DFT results

According to HSE06 hybrid DFT, Mo1 V2 W1 (Pmmm) has an electronic density of states near the Fermi level (within about 0.4 eV) of 0.732 states/eV per atom, a maximum zone-centre phonon frequency ω_max of the modelled cell of 311.7 cm⁻¹ and a mixing enthalpy with respect to Cmmm VMo and Cmmm VW of 0.507 meV/atom. At the r2SCAN meta-GGA level, YbAgRuSi2 (F222) (remark: doubtful) shows an electronic density of states near the Fermi level (within about 0.4 eV) of 2.237 states/eV per atom and a maximum zone-centre phonon frequency ω_max of the modelled cell of 417.8 cm⁻¹. At the HSE06 hybrid DFT level, Ag1 P1 Se1 (Pnma) shows an electronic density of states near the Fermi level (within about 0.4 eV) of 0.067 states/eV per atom. According to DFT-LDA, V1 W1 (Pm3̄m) has an electronic density of states near the Fermi level (within about 0.4 eV) of 0.816 states/eV per atom. At the rev-vdW-DF2 level, antiperovskite tetramanganese nitride (Pm3̄m) shows an electronic density of states near the Fermi level (within about 0.4 eV) of 1.335 states/eV per atom, a DOS spin polarization near E_F of 16.29 % and a highest spin magnetic moment among all atomic sites of 3.616 μ_B. Experiment gives Mn4N (Pm-3m) an ordered moment of 3.85 μB (ε, for Mn, 77 K, corner site Mn I (0,0,0), neutron diffraction). At the r2SCAN+D3(BJ)-ATM level, Ag2 Li1 Pd1 Zr8 (I4/mmm) (+1.5% shear strain between [100] and [001]) shows an electronic density of states near the Fermi level (within about 0.4 eV) of 0.669 states/eV per atom, a total energy per atom referenced to zero strain of 0.869 meV/atom and a shear stress τ of 0.916 GPa. According to GGA-PBEsol, Co2 Ta3 Ti1 (Fmm2) has an electronic density of states near the Fermi level (within about 0.4 eV) of 1.028 states/eV per atom. According to LAK, Pt4 W1 (I4/m) has an electronic density of states near the Fermi level (within about 0.4 eV) of 0.782 states/eV per atom.